Calculations on Al at the Σ7 (321)[-111] symmetric tilt grain boundary in fcc Rh (substituting for Rh, 3.7 solute atoms per nm²) with r2SCAN + Landauer transport (remark: this method missed its lab check on pure metals' clean boundaries; the solute changed the boundary's structure; may not be converged) yield a solute-induced increase in specific grain boundary resistance of -0.008 fΩ m², an area-specific resistance of 0.495 fΩ m², a mean probability of electron backscattering at the interface of 53.4 % and a Landauer conductance per unit area of 1.077 ×10¹⁵ S/m².
Calculations on W at the Σ3 (111)[1-10] symmetric tilt grain boundary in bcc Mo (substituting for Mo, 2.91 solute atoms per nm²) with PBEsol + Landauer transport (remark: the same calculation in r2SCAN missed its lab check on pure metals' clean boundaries; the solute hardly binds there; the solute's site lies off the boundary plane; may not be converged) yield a solute-induced increase in specific grain boundary resistance of 0.013 fΩ m², an area-specific resistance of 0.785 fΩ m², a mean probability of electron backscattering at the interface of 49.6 % and a Landauer conductance per unit area of 0.6312 ×10¹⁵ S/m².
With PBEsol + Landauer transport, we obtain for the fcc Cu Σ11 (113)[11̄0] symmetric tilt GB with C at the boundary (interstitial, 4.72 solute atoms per nm²) (remark: the same calculation in r2SCAN missed its lab check on pure metals' clean boundaries) a solute-induced increase in specific grain boundary resistance of 0.452 fΩ m², an area-specific resistance of 0.516 fΩ m², a mean probability of electron backscattering at the interface of 37.0 % and a Landauer conductance per unit area of 0.7158 ×10¹⁵ S/m².
Calculations on O at the (10-13)[1-210] symmetric tilt grain boundary in hcp Ru (interstitial, 2.25 solute atoms per nm²) with r2SCAN + Landauer transport (remark: this method missed its lab check on pure metals' clean boundaries; may not be converged) yield a solute-induced increase in specific grain boundary resistance of 0.099 fΩ m², an area-specific resistance of 0.417 fΩ m², a mean probability of electron backscattering at the interface of 42.3 % and a Landauer conductance per unit area of 1.014 ×10¹⁵ S/m².
Calculations on interstitial B at the Σ3 (112)[1-10] symmetric tilt grain boundary in CsCl-type NiAl (4.98 solute atoms per nm²) with PBEsol + Landauer transport (remark: the same calculation in r2SCAN missed its lab check on pure metals' clean boundaries; may not be converged) yield a solute-induced increase in specific grain boundary resistance of 0.322 fΩ m², an area-specific resistance of 0.603 fΩ m², a mean probability of electron backscattering at the interface of 38.8 % and a Landauer conductance per unit area of 0.6434 ×10¹⁵ S/m².
With PBEsol + Landauer transport, we obtain for Mg at the Σ5 (210)[001] symmetric tilt grain boundary in fcc Ir (substituting for Ir, 3.03 solute atoms per nm²) (remark: the same calculation in r2SCAN missed its lab check on pure metals' clean boundaries; may not be converged) a solute-induced increase in specific grain boundary resistance of 0.188 fΩ m², an area-specific resistance of 0.635 fΩ m², a mean probability of electron backscattering at the interface of 56.7 % and a Landauer conductance per unit area of 0.8929 ×10¹⁵ S/m².
With PBEsol + Landauer transport, we obtain for Zn substituting for Ru at the Σ3 (112)[1-10] symmetric tilt grain boundary in CsCl-type RuAl (1.15 solute atoms per nm²) (remark: the same calculation in r2SCAN missed its lab check on pure metals' clean boundaries; may not be converged) a solute-induced increase in specific grain boundary resistance of 0.175 fΩ m², an area-specific resistance of 0.797 fΩ m², a mean probability of electron backscattering at the interface of 52.1 % and a Landauer conductance per unit area of 0.6539 ×10¹⁵ S/m².